With PBE0-D3(BJ)//ωB97X-D3(BJ), we obtain for the gas-phase dissociation CoH2 → CoH + H (remark: not checked against measurements) a BDE at 0 K of 2.36 eV. With optB88-vdW//rev-vdW-DF2, we obtain for the reaction H2* + Cl* → HCl* + H* on Si-terminated MnP-type RhSi(011) (axes b < a < c) (remark: not checked against measurements) an energy change of the surface reaction, each species adsorbed on its own of 0.82 eV. Calculations on the Zn_Ga-Vac_O associate in InGaZnO4 (indium gallium zinc oxide) in P2/m (cation-ordered cell, O site with 2 Ga + 2 Zn neighbours and average bond length 1.99 Å, M = 1 μB at charge 0, M = 0 μB at charge -1) with HSE06 (remark: one charge is never the lowest (negative U); such values missed their lab check) yield a reorganization energy in charge state 0, from the optimized geometry of charge state -1 of 1.20 eV, a Huang–Rhys factor S for relaxation in charge state 0 from the geometry of charge state -1 of 58, a 1D effective phonon energy ħΩ, charge 0, 0/-1 CCD of 17 meV, a 1D effective phonon energy ħΩ, charge -1, 0/-1 CCD of 21 meV and a luminescence band width at 0 K for capture of a hole by the defect with charge -1 of 0.46 eV. Calculations on the reaction Hf-O + NH3 → Hf-NH2 + H-O of one molecule with one Hf-O bond in amorphous HfO2 (at one 1.92 Å bond picked for a low transition state and for a low product, with the attacked Hf bonded to 7 O, and the leaving O to 2 Hf at an angle of 113° to the bond) with r²SCAN on r²SCAN+rVV10 geometries (remark: not checked against measurements; a learned potential made the glass; other bonds change too; the search is unsure in glasses with a metal) yield an encounter complex energy relative to the infinitely separated molecule and glass of -0.33 eV. Calculations on gaseous Rh(allyl)3⁻ (doublet, rearranged, anion of: tris(allyl)rhodium) with ωB97X-D3(BJ) yield a Hirshfeld charge of the rhodium atom of 0.33 e and a net Hirshfeld spin population at the Rh site of 0.59. With HSE06, we obtain for ScCoB4 in Pbam (r²SCAN meta-GGA geometry, axes labelled b, a, c from longest to shortest) an areal ballistic conductance for transport normal to the (111) plane of 0.420 ×10¹⁵ S/m². Calculations on the process CBrI3(g) + e⁻ → CBrI2(g) + I⁺(g) + 2e⁻ with CCSD(T)//ωB97X-D3(BJ) yield a thermodynamic energy threshold E_thr at 0 K of 11.84 eV. Calculations on CH3CH2CH2CH3 on Ni(111) with detailed balance with unit sticking on r²SCAN+rVV10//rev-vdW-DF2 (remark: the same calculation in rev-vdW-DF2 missed its lab check on binding energies) yield a log10(k_d/s⁻¹) for desorption at 200 °C of 9.7, a log10(k_d/s⁻¹) for desorption at 300 °C of 10.6 and a log10(k_d/s⁻¹) for desorption at 400 °C of 11.3. Calculations on gaseous As2H4 (name: diarsane) with PBE0-D3(BJ)//ωB97X-D3(BJ) (remark: not checked against measurements) yield an AEA of 0.13 eV and a VDE (anion) of 0.84 eV. Calculations on wurtzite AlN doped with La (16.7% of all cation sites), with the dopants restricted to alternating c-planes (monodomain state, Al40La8N48 cell at its equilibrium lattice parameters) with r2SCAN (remark: the same calculation in r2SCAN+rVV10 missed its lab check) yield a d33 piezoelectric coefficient of 4.8 pm/V, a d31 piezoelectric coefficient of -2.3 pm/V, a d15 piezoelectric coefficient of -8.4 pm/V and a d33,f of a substrate-clamped film along the c axis of 3.34 pm/V. Calculations on gaseous NH2⁺ (triplet, cation of: amino radical) with ωB97X-D3(BJ) yield a zero-point vibrational energy (ZPVE) of 0.460 eV. With ωB97M-V/SMD//B3LYP-D4, we obtain for Si–N bond scission in aqueous Si(CH3)2(NH2)-NHSiH3, a molecular model of SiCN, by H2O with the aid of H3PO4 (associative pathway, 3 additional explicit waters, etchant concentration 1 mol/L) (remark: this method missed its lab check) a G_rel of the product complex (25 °C, reference: infinitely separated reactants) of -36.9 kJ mol⁻¹. With ωB97M-V//ωB97X-D3(BJ), we obtain for the gas-phase ion-pair formation e⁻ + RhCp(CO)(PMe3) → RhCp(PMe3)⁻ + CO⁺ + e⁻ (remark: not checked against measurements) a thermodynamic energy threshold E_thr at 0 K of 15.85 eV. With DD-PBE0, we obtain for N on O's site in amorphous Ga-Zn oxide (Ga:Zn = 2:1) (at an O site originally bonded to Ga at 1.86 Å, Ga at 1.92 Å, Ga at 2.02 Å, Fermi level at the conduction band minimum, against ½N2 and ½O2) (remark: a learned potential made the glass; not checked against measurements, and a related check on crystals missed; one site in one model; includes a lasting rearrangement of the glass) a charged-state formation energy (q = +1) of 6.82 eV. Calculations on an O atom (bonded to 2 In and 1 Zn; 3.22 Å from the defect) at interstitial H (charge -1; as H on metal; nearest metals In at 1.9 Å, In at 1.9 Å, Ga at 2.8 Å, Ga at 2.9 Å and In at 3.2 Å) in amorphous oxide with a metal composition of In:Ga:Zn = 4:2:3 with LAK on r²SCAN geometries (remark: such values missed their lab check; a learned potential made the glass; usually not the lowest form at this charge) yield a ¹⁷O C_Q of 3.27 MHz. With PBEsol ΔSCF on r²SCAN+rVV10 geometries, we obtain for a C atom (in C3H8ClOSi; bonded to 3 H and C) of the adsorbed product of the step O-Si(nPr)Cl2* + H2O → O-Si(nPr)Cl(OH)* + HCl (earlier: Si(nPr)Cl3 binds at O-H and loses Cl as HCl) on (101) surface of α-cristobalite SiO2 with a single-silanol density of 4.9 nm⁻² (coverage 0.61 × 10¹⁴ cm⁻²) (remark: not checked against measurements; the product may have lower forms) a core-level C 1s binding-energy shift (relative to C bonded to 3 H and C in gaseous Si(nPr)Cl3) of -0.89 eV. Calculations on Y_Hf–V_O complex at the 180° (010) domain wall in orthorhombic Pca2_1 HfO2 (with the tetragonal pattern reversed and the polar layers in register, which is locally Pbca, charge +1, defect at (0, 0, 0) and (0.25, -0.25, -0.25) of the non-polar parent's cell, 3-fold O site, one defect per 53 Å² of wall, wall moving with oxygen staying in its cation tetrahedron) with r²SCAN+rVV10 (remark: not checked against measurements) yield an activation energy for motion of an equal area of pristine domain wall of 2.124 eV. With CCSD(T)//ωB97X-D3(BJ), we obtain for the gas-phase dissociative ionization e⁻ + YCl2(NCO) → YCl(NCO)⁺ + Cl + 2 e⁻ (remark: not checked against measurements) a thermodynamic energy threshold E_thr at 0 K of 11.82 eV. Calculations on the reaction Ir(EtCp)(chd)(g) + 69/4 O2(g) → Ir(s) + 13 CO2(g) + 17/2 H2O(g) (chd: 1,3-cyclohexadiene) with optB88-vdW//rev-vdW-DF2 (remark: this method missed its lab check, putting depositions too far uphill) yield a ΔE_el for the reaction of -72.14 eV, a ΔG_rxn (200 °C, each gas at 1 bar) of -73.71 eV, a ΔG_rxn (300 °C, each gas at 1 bar) of -74.13 eV and a ΔG_rxn (400 °C, each gas at 1 bar) of -74.55 eV. Calculations on 6-atom Cu cluster on the Pt(111) surface (most stable structure located, not reacted with the substrate) with r²SCAN+rVV10 (remark: this method missed its lab check; the program warned about an electronic state) yield a binding energy per atom relative to isolated adatoms (positive = bound) of 0.25 eV, an energy to remove one atom from the cluster as an isolated adatom of 0.37 eV, an energy per atom relative to the bulk metal of 0.15 eV, an E_b/n relative to isolated gas-phase atoms (positive = bound) of 3.98 eV, an energy cost of dividing into two surface-bound clusters with 4 and 2 atoms of 0.67 eV and an energy cost of dividing into two surface-bound clusters with 3 and 3 atoms of 0.59 eV. Calculations on the reaction Ir(Me-amd)(CO)2* + H* → Ir(CO)2* + HMe-amd* on Si-terminated IrSi(011) (axes b < a < c) (HMe-amd: N,N'-dimethylacetamidine, Me-amd: N,N'-dimethylacetamidinate) with optB88-vdW//rev-vdW-DF2 (remark: the same calculation in rev-vdW-DF2 missed its lab check) yield an E_act vs. separately adsorbed reactants of 0.50 eV. Calculations on the HCl/β-Si3N4(0001) adsorption system with site densities of 6.0 per nm² for NH2 and 6.0 per nm² for NH (coverage 0.67 per nm², reacted: split into Cl (unbound) and H (on N), 1 Cl-H bond opened) with r²SCAN+rVV10 (remark: not checked against measurements; other products may be lower) yield a reactive adsorption energy E_ads vs. gas-phase adsorbate (more negative = stronger binding) of -1.07 eV. With transition-state theory on ωB97M-V//PBE0-D3(BJ), we obtain for the gas-phase reaction Ta(NEt2)5 + H2S → Ta(NEt2)4(SH) + HNEt2 (remark: not checked against measurements; the barrier from the reactants' complex may be much higher) a log10 k_eff (s⁻¹) per molecule at 100 Pa co-reactant pressure and 200 °C of -3.3, a log10 k_eff (s⁻¹) per molecule at 100 Pa co-reactant pressure and 300 °C of -2.5 and a log10 k_eff (s⁻¹) per molecule at 100 Pa co-reactant pressure and 400 °C of -1.9. With scalar-relativistic r²SCAN, we obtain for the sulfur–silver neutral-atom pair in isolation (lowest electronic state found, head-on collision, vs. center-of-mass energy) (remark: not checked against measurements) a distance of closest approach r_0 at E = 1000 eV of 0.556 Å and a distance of closest approach r_0 at E = 3000 eV of 0.3795 Å. Calculations on gaseous SF3⁺ (singlet, cation of: sulfur trifluoride) with ωB97X-D3(BJ) yield a Hirshfeld charge of the sulfur atom of 0.81 e and a Hirshfeld charge q(F) per atom of 0.06 e. With ωB97M-V/C-PCM//B3LYP-D4, we obtain for In-N bond breaking by acid hydrolysis (H3O⁺, aqueous) in the InCl2(H2O)-NH2 cluster model of InN (3 additional explicit water molecules, 1 M etchant, hydrolysis) (remark: this method missed its lab check; the metal has fewer neighbors than in many solids, so may react far more easily than its film; the metal may hold too few waters; ωB97M-V's barriers on metals are below measured ones) a Gibbs free energy barrier at 25 °C (largest rise from the reactants or any preceding minimum) of 71.2 kJ mol⁻¹ and a log10 of the pseudo-first-order Eyring rate constant per bond in s⁻¹ at 25 °C and 1 mol/L etchant of 0.3. With RPBE//rev-vdW-DF2, we obtain for the surface reaction Ti(CH3)Cl3* + AlI2* → Ti(CH3)Cl2* + AlClI2* on the Al-terminated γ-TiAl(110) surface (remark: may include the slab's own magnetism) an E_act vs. separately adsorbed reactants of 0.54 eV. Calculations on ZB Al0.67Sc0.33N:Zn (Zn on 12.5% of cation sites, compensating V_N on 4.17% of N sites) (zero pressure, one Al26Sc16Zn6N46 SQS) with HSE06 on r²SCAN+rVV10 geometries (remark: not checked against measurements) yield a relative energy (wurtzite phase = 0) of 114.6 meV per formula unit. With r2SCAN, we obtain for rock salt Al0.75Sc0.25N with P on 8.33% of the anion sites (stress-free, one quasi-random Al36Sc12P4N44 cell) (remark: the same calculation in r2SCAN+rVV10 missed its lab check) a relative energy (wurtzite phase = 0) of 330.9 meV per formula unit. With r²SCAN+rVV10, we obtain for polar Pca2₁ Hf0.5Zr0.5O2 with cation-site fractions of 6.25% Ge and 6.25% Ti (zero pressure, one Hf14Zr14Ge2Ti2O64 SQS) (remark: not checked against measurements) an average high-frequency dielectric constant ε_∞ of 4.96. With HSE06, we obtain for interstitial H near the Si3N4/Al0.25Ga0.75N interfaces on both polar faces (5.0 Å into the amorphous Si3N4 from interface 1, the metal face, (0001), of Al0.25Ga0.75N against Si3N4, bonded to 1 N at charge +1, bonded to 1 Si at charge -1) (remark: one site in one model; its depth differs with its charge; this method missed its lab check; includes rebonding) a ΔQ (+1/-1) of 5.4 amu^½ Å. Calculations on the antimony–bismuth neutral-atom pair in isolation (lowest-energy state found, with respect to the isolated atoms) with scalar-relativistic PBE0 (remark: not checked against measurements; lacks spin-orbit coupling, which matters here) yield an interaction energy at a separation of 2 Å of 2.847 eV, an interaction energy at a separation of 2.2 Å of -0.906 eV and an interaction energy at a separation of 2.4 Å of -2.285 eV.